Calculated properties

Within r2SCAN+rVV10, a C atom (in C12H27HfO3; bonded to O and 3 C; one of 3 alike) of the adsorbed product of the step O-H* + Hf(OtBu)4 → O-Hf(OtBu)3* + tBuOH on hydroxylated monoclinic HfO2(-111), with 2.3 terminal OH and 2.3 bridging OH per nm² (coverage 0.76 per nm²) (remark: the product may have lower forms) is found to have a bond distance R(C–O) of 1.46 Å, a shortest C–C bond of 1.52 Å, a longest C–C bond length of 1.53 Å and a height h above the top non-H atom of the adsorbate-free slab of 1.8 Å.

Within r2SCAN+rVV10, a C atom (in CO; bonded to O, and to Co of the surface) of reacted COS (split into CO (on Co) and S (on Co and Si)) on bare CoSi2(111), ending in a Si-Co-Si trilayer (coverage 0.91 per nm²) (remark: other products may be lower) is found to have a bond distance R(C–O) of 1.15 Å, a C–Co bond length to the surface of 1.74 Å and a height h above the top non-H atom of the adsorbate-free slab of 1.5 Å.

Within r2SCAN+rVV10, a C atom (in CO; bonded to O, and to 3 W of the surface) of reacted tricarbonyl(2,3-dimethylbutadiene)ruthenium (split into C8H10O2Ru (on W) and CO (on W)) on clean W(110) surface (θ = 0.88 nm⁻²) (remark: other products may be lower) is found to have a bond distance R(C–O) of 1.18 Å, a length of the shortest bond from carbon to surface tungsten of 2.01 Å, a longest C–W bond length to the surface of 2.58 Å and a height h above the top non-H atom of the adsorbate-free slab of 1.7 Å.

Within DFT (r2SCAN), interstitial C in α-quartz SiO2 [P3221] (charge -1, C1 symmetry) is found to have a carbon–oxygen bond distance in the defect center of 1.345 Å and a total spin moment m$_{spin}$ of 1 μB.

A C atom (bonded to O, and to Al of the surface) of intact adsorbed CO on a-Al$_{2}$O$_{3}$ with F coverage of 7.2 nm⁻² (θ = 0.90 nm⁻²) was studied in r2SCAN+rVV10 (remark: one small patch, and a learned potential made the glass; the surface is metastable, as it has a lower form), where its bond distance R(C–O) equals 1.12 Å, its C–Al bond length to the surface equals 2.22 Å and its height h above the top non-H atom of the adsorbate-free slab equals 0.3 Å.

Within r2SCAN+rVV10, a C atom (in C5H8O2; bonded to O and 2 C, and to Ge of the surface) of reacted acetylacetone (enol) (inserted into a surface Ge-Si bond) on Si$_{0.5}$Ge$_{0.5}$(100) with all dimers as OH–Si–Ge–H, alternating in orientation along the row (θ = 0.82 nm⁻²) (remark: one random arrangement of the alloy; other products may be lower) is found to have a bond distance R(C–O) of 1.44 Å, a shortest C–C bond of 1.50 Å, a longest C–C bond length of 1.52 Å, a C–Ge bond length to the surface of 2.04 Å and a height h above the top non-H atom of the adsorbate-free slab of 0.2 Å.

Within r2SCAN+rVV10, a C atom (in CO; bonded to O, and to 3 Mo of the surface) of the adsorbed product of the step CoCp(CO)2 → Co(C5H5)(CO)* + CO* on clean Mo(110) surface (θ = 0.89 nm⁻²) (remark: the product may have lower forms) is found to have a bond distance R(C–O) of 1.28 Å, a length of the shortest bond from carbon to surface molybdenum of 1.96 Å, a longest C–Mo bond length to the surface of 2.32 Å and a height h above the top non-H atom of the adsorbate-free slab of 1.4 Å.

Within r2SCAN+rVV10, a C atom (bonded to O and W, and to Ir of the surface; one of 2 alike) of intact adsorbed W(CO)6 on clean Ir(111) surface (θ = 0.98 nm⁻²) (remark: at best metastable, as a reacted form is lower) is found to have a bond distance R(C–O) of 1.22 Å, a bond distance R(C–W) of 2.18 Å, a C–Ir bond length to the surface of 1.94 Å and a height h above the top non-H atom of the adsorbate-free slab of 1.9 Å.

A C atom (bonded to O and 2 C) of intact adsorbed hexafluoroacetylacetone (enol) on (2×2)-O/Ru(0001) (0.25 ML, hcp hollow) (θ = 0.99 nm⁻²) was studied in r2SCAN+rVV10, where its bond distance R(C–O) equals 1.32 Å, its shortest C–C bond equals 1.36 Å, its longest C–C bond length equals 1.52 Å and its height h above the top non-H atom of the adsorbate-free slab equals 2.1 Å.

Within r2SCAN+rVV10, a C atom (bonded to O and N; one of 4 alike) of gaseous tetrakis(isocyanato)silane (Si(NCO)4) (isolated molecular species) is found to have a bond distance R(C–O) of 1.16 Å and a bond distance R(C–N) of 1.20 Å.